Simulation summary

Task: estimate the HSE06 result for Ge3P4 (No. 215) (temperature: 800, grain: 20).
Answer: lattice thermal conductivity in its best direction at 800 K by the Boltzmann equation in HSE06 8.58 W/(m K), mean lattice thermal conductivity with one isotope of each element at 800 K by the Boltzmann equation in HSE06 9.07 W/(m K), share of the heat-carrying phonons' scattering that is by four-phonon collisions at 800 K by the Boltzmann equation in HSE06 17.6 %, free path beyond which half of the heat is carried at 800 K by the Boltzmann equation in HSE06 31.3 nm, lattice thermal conductivity along a at 800 K by the Boltzmann equation in HSE06 8.58 W/(m K) and lattice thermal conductivity along b at 800 K by the Boltzmann equation in HSE06 8.58 W/(m K)